First-principles data

ferroelectric orthorhombic HfO2, Ti-for-Hf substitution complexed with a F-for-O substitution, minimum-energy configuration at every charge state by HSE06 hybrid DFT (remark: not checked against measurements) → relaxation volume in charge state 0 -1.0 Å3
4H-SiC, C vacancy complexed with an As-for-Si substitution, minimum-energy configuration at every charge state by r2SCAN meta-GGA (remark: not checked against measurements) → relaxation volume in charge state 0 1.6 Å3, formation energy sensitivity to equibiaxial tensile strain in the (001) plane for the defect with charge 0, ∂E_form/∂ε 3 meV/%, strain sensitivity of the defect formation energy under [100] uniaxial tensile stress, signed minimum over orientations (q = 0) -71 meV/%, rate of change of the formation energy with uniaxial-stress tensile strain along [100], q = 0, highest value over orientations 146 meV/%
Si, interstitial C complexed with a substitutional N impurity, minimum-energy configuration at every charge state by HSE06 hybrid DFT → relaxation volume for q = -1, EF at the VBM -23.1 Å3, relaxation volume at charge -1, Fermi level at the bottom of the conduction band -20.2 Å3, minimum dE_f/dε over defect orientations for biaxial tensile strain in the (001) plane, q = -1, EF at the VBM 79 meV/%, max. slope of formation energy vs. (001) biaxial tensile strain across orientational variants of the defect, q = -1, EF = VBM 353 meV/%, minimum ∂E_form/∂ε over orientations, uniaxial tension along [110] with lateral relaxation, charge state -1, Fermi level at Ev 18 meV/%, maximum strain derivative of the defect formation energy over orientations, uniaxial tension along [110], charge state -1, Fermi level at the VBM 222 meV/%
AlN, N self-interstitial complexed with the N self-interstitial, minimum-energy configuration at every charge state by r2SCAN meta-GGA (remark: not checked against measurements) → relaxation volume for q = +2, EF at the VBM 19.0 Å3, relaxation volume at charge +2, Fermi level at the bottom of the conduction band 32.5 Å3, slope of defect formation energy vs. (001) biaxial tensile strain, charge state +2, Fermi level at VBM -360 meV/%, minimum ∂E_form/∂ε over orientations, uniaxial tension along [100] with lateral relaxation, charge state +2, Fermi level at Ev -186 meV/%, maximum strain derivative of the defect formation energy over orientations, uniaxial tension along [100], charge state +2, Fermi level at the VBM -14 meV/%